Calculated properties

According to the Bethe-Salpeter equation (on r²SCAN's bands, from G0W0's gap), HgMgNa4F8 in P2/m (gap: G0W0) has a computed first bright exciton energy (based on the G0W0 gap) of 5.35 eV.